First-principles data

DD-r2SCAN gives antisite N on the Al sublattice in AlN (aluminium nitride) (μ$_{tot}$(q = -2) = 2 μB, μ$_{tot}$(q = -3) = 1 μB, q = -3 in a metastable atomic configuration) (remark: such barriers missed their lab check, and real ones can be far lower) a classical activation energy for electron capture at charge -2, from the CC diagram of 0.03 eV, a Marcus electron-capture barrier, q = -2 of 0.03 eV and an E$_b$ (Marcus), hole capture, q = -3 of 1.61 eV.
r2SCAN ΔSCF predicts that a metal with a share of the trapped electrons at an O vacancy holding one H (charge -1; with two electrons trapped on metals) in a-InGaZnO (In:Ga:Zn = 4:1:1) (remark: not checked against measurements; a learned potential made the glass; some sites may ionize in a larger cell; some sites aren't minima in HSE06; some sites include a lasting rearrangement of the glass; most sites are probably less stable than at charge +1) has a Ga 2p binding energy shift scatter (1σ, 4 sites where the selected atom is Ga) of 0.27 eV.
ωB97M-V//ωB97X-D3(BJ) predicts that the reactant complex of the gas-phase ligand exchange IrCp(CO)2 + AlCl3 → IrCl(CO)2 + AlCpCl2 (S = 0) (remark: not checked against measurements) has a relative enthalpy at 298 K (vs. separated reactants) of -132.2 kJ mol⁻¹.
PBEsol gives the hcp Ru(0001) / about 15 Å of melt-quenched TaN / hcp Ru(0001) junction (the lowest in energy of 3 small samples, listed from the bottom up, close-packed rows parallel) (remark: the same calculation in r2SCAN missed its lab check; a learned potential made the glass) a rigid W$_{sep}$ at the weakest rigid cut of 4.42 J/m^2, a relaxed separation work at the cut weakest under rigid separation of 3.06 J/m^2, a W$_{sep}$ (rigid), lower Ru to TaN of 4.42 J/m^2 and an unrelaxed work of separation of the TaN/upper Ru interface of 5.64 J/m^2.
transition-state theory on HSE06-D3(BJ)//r2SCAN+rVV10 gives the reaction O-H* + Ru(tmm)(CO)3 → O-Ru(CO)3(tmm·H)* (Ru(tmm)(CO)3 = tricarbonyl(trimethylenemethane)ruthenium) at a full inhibitor layer of 3-hexyne (bound by hexyne + H* → C6H11*; 2.7 per nm²) on amorphous MoO$_3$, OH coverage 4.1 nm⁻² (native MoOx model) (surface cell area 1.46 nm², p = 10 Pa) (remark: not checked against measurements; a structure isn't fully relaxed; from a constrained structure, not a true saddle; one patch of a glass that a learned potential made; with estimated vibrations) a common logarithm of the forward reaction rate coefficient (per second, from the adsorbed state) at 250 °C of -4.6.
RPBE//rev-vdW-DF2 predicts that the Al(C$_2$H$_5$)(acetylacetonato) adsorbate on Al/Ir-terminated IrAl(110) (acac: acetylacetonate) (remark: the same calculation in rev-vdW-DF2 missed its lab check) has a formation energy referenced to solid Al and gas-phase CH$_4$, H$_2$O and H$_2$ of 5.69 eV.
ωB97X-D3(BJ) gives gaseous ZnCl(acac)⁺ (doublet, cation of: (acetylacetonato)chlorozinc) an E$_{ZPE}$ of 3.062 eV.
PBE0-D3(BJ)//ωB97X-D3(BJ) predicts that the gas-phase ion-pair dissociation e⁻ + GeF$_2$(OH) → GeF(OH)⁺ + F⁻ + e⁻ (remark: not checked against measurements) has a thermochemical reaction threshold ΔE(0 K) of 10.18 eV.
r2SCAN+rVV10 gives the reaction [C5H9O2]* + MoO2Cl2 → Cl* + [C5H9O2]MoO2Cl at a full inhibitor layer of pivalic acid (bound by tBuCOOH + NH2* → C5H9O2* + NH3; 3.4 per nm²), less one molecule per cell, on amorphous Si3N4 with 4.3 NH2 and 4.3 NH per nm² (1.16 nm² cell) (remark: not checked against measurements; from a constrained structure, not a true saddle; its edge-sharing tetrahedra may be unusually reactive; one patch of a glass that a learned potential made; the slab has a lower form) an E$_{TS}$ − E(separated reactants) of 0.41 eV and an activation barrier from the adsorbed state of 1.44 eV.
RPBE on r2SCAN geometries predicts that Y on Ta's site in amorphous Ta2N (mean over sites) (remark: not checked against measurements; a learned potential made the glass; only 2 sites gave a value; sites were chosen for an easy hop of the host's atom) has a binding energy to a neighboring Ta vacancy (positive = attractive) of 1.37 eV.
scalar-relativistic LDA gives an isolated S⁰–Pb⁰ atom pair (zero of energy at infinitely separated atoms, lowest electronic state obtained) (remark: not checked against measurements) an interaction energy ΔE$_{int}$ at 0.3 Å of 7699.4 eV, an interaction energy ΔE$_{int}$ at 0.35 Å of 5200.5 eV, an interaction energy ΔE$_{int}$ at 0.4 Å of 3622.7 eV, an interaction energy ΔE$_{int}$ at 0.45 Å of 2580.8 eV, an interaction energy ΔE$_{int}$ at 0.5 Å of 1882.8 eV and an interaction energy ΔE$_{int}$ at 0.6 Å of 1069.7 eV.
harmonic transition-state theory on r2SCAN+rVV10//rev-vdW-DF2 gives surface decomposition of AlHBr$_2$* to AlHBr* + Br* on the Al termination of Al$_3$Ta(110) (remark: the same calculation in rev-vdW-DF2 missed its lab check on barriers) a decadic logarithm of the forward rate coefficient in s⁻¹ at 200 °C of 4.8, a decadic logarithm of the forward rate coefficient in s⁻¹ at 300 °C of 6.1, a decadic logarithm of the forward rate coefficient in s⁻¹ at 400 °C of 7.1, a log10 of the reverse rate coefficient in s⁻¹ per surface site at 300 °C, for unit coverages of the reacting species of 11.1 and a log10 of the probability of reaction per surface impingement from the gas at 300 °C of 0.0.
a collision-limit estimate on PBE0-D3(BJ) gives the gas-phase reaction SnEt3 → SnEt2 + Et (remark: not checked against measurements) a log10 of an upper bound on the high-pressure rate constant in s⁻¹ at 200 °C of 2.6, a log10 of an upper bound on the high-pressure rate constant in s⁻¹ at 300 °C of 5.5 and a log10 of an upper bound on the high-pressure rate constant in s⁻¹ at 400 °C of 7.6.
DD-RSH-CAM gives Cu-site Na in cuprite (red copper oxide) a shortest Na–O bond length, q = 0 of 2.09 angstrom and a Na off-site displacement, q = 0 of 0.01 angstrom.
r2SCAN+rVV10//rev-vdW-DF2 predicts that SiF$_3$ adspecies on the Si termination of NbSi$_2$(10$\bar{1}$2) (remark: the same calculation in rev-vdW-DF2 missed its lab check) has a formation energy referenced to gas-phase HF, SiH$_4$ and H$_2$ of -4.67 eV.
PBEsol gives polar orthorhombic (Pca21) ZrO2 with Lu on 6.25% of the cation sites and Ta on 6.25% of the cation sites (stress-free, one quasi-random Zr28Lu2Ta2O64 cell, uniform polarization reversal with the polar and spacer layers swapping roles) (remark: the same calculation in r2SCAN+rVV10 missed its lab check; another path to the same state is lower; real films switch at far lower fields) an ideal coercive field from the steepest point of the switching energy profile, forward of 14.1 MV/cm and an intrinsic coercive field from the maximum slope of the switching path, backward of 14.6 MV/cm.